Simulation summary

r²SCAN+rVV10 gives the reaction Nb-O + H2S → Nb-SH + H-O of one molecule with one Nb-O bond in Nb₂O₅ with an amorphous structure (in the final state of the reaction at Nb in 7-fold O coordination, cleaving a typical 1.94 Å bond to O that linked 2 Nb at an angle of 166°) (remark: a learned potential made the glass; other bonds change too; the attacked bond doesn't fully break) a Bader charge of the attacked Nb of 2.75 e, a Bader charge of the leaving O of -1.26 e, a Bader charge of the molecule's S of -0.32 e and a Bader charge of the transferred H of 0.65 e.